DFT results

Calculations on orthorhombic Li3PS2Se2 (#42) (-4.5% [001] uniaxial strain) with GGA-PBEsol yield a computed direct band gap of 1.587 eV.
With DFT-LDA, we obtain for hexagonal ordered W0.5Mo0.5SSe (#187) (-0.75% [1-100] uniaxial strain) (remark: doubtful) a conduction-band effective mass of 0.48 m_0.
With GFN1-xTB (tight binding), we obtain for NbMo3S8 (Imm2) (+0.5% biaxial strain in the (001) plane) an electronic density of states near the Fermi level (within about 0.4 eV) of 0.329 states/eV per atom.
With GGA-PBEsol, we obtain for HfZr2VO8 (Amm2) (remark: doubtful) a near-E_F spin polarization of 99.63 %.
Calculations on rhombohedral BiLiTe2 (#166) with SevenNet-0 (machine-learned potential) yield a polycrystalline shear modulus in the Voigt-Reuss-Hill approximation of 16.05 GPa, a VRH Young's modulus of 41.33 GPa, a stiffness matrix element C11 of 55.00 GPa, a stiffness matrix element C12 of 21.24 GPa, a stiffness matrix element C13 of 22.36 GPa and a stiffness matrix element C33 of 49.87 GPa.
With r²SCAN, we obtain for tetragonal Ba2O6TaTi (#123) (+2% (100) biaxial strain) an electronic density of states near the Fermi level (within about 0.2 eV) of 0.264 states/eV per atom.
With MACE-MPA-0+D3(BJ) (machine-learned potential), we obtain for NaLaTi2O6 (P4/mmm) an average volume per atom of 11.7 Å^3/atom.
With GGA-PBE, we obtain for cubic Ag2Se (#225) (+1.2% (001) biaxial strain) a density ρ of 7.314 g/cc, an average nearest-neighbor distance of 2.791 Å, a shortest bond length from Ag to its first coordination sphere of 2.791 Å, a first-shell Ag bond distance (max.) of 2.791 Å and an ε_⊥ (normal to the (001) plane) of -2.213 %. As measured, unstrained Ag2Se (P212121) has a density of 8 g/cm³.